Computed values

At the rev-vdW-DF2 level, the band of the bend of CH bonded to two C and Hf (the 6th highest in wavenumber of 6 such; 3 modes per cell) at the reacting site after the step Si-H* + HfCp(NMe2)3 → Si-Hf(C5H5)(NMe2)2* + HNMe2 on Si(100)-(2×1), with one H on each dimer atom (1.2 nm² cell) (remark: the product may have lower forms) shows an intensity-weighted band centre (harmonic) of 785 1/cm. According to rev-vdW-DF2, the band of the antisymmetric C-H stretch of CH3 bonded to N (the lower in wavenumber of 2 such; one mode per cell) at the reacting site after the step O-H* + SiMe2(NMe2)2 → O-SiMe(NMe2)2* + CH4 on amorphous SiO2 with 4.1 OH/nm² (1.5 nm² cell) (remark: such values missed their lab check in r2SCAN+rVV10; one small patch, and a learned potential made the glass; the product may have lower forms) has a wave number (harmonic) of 2966 1/cm.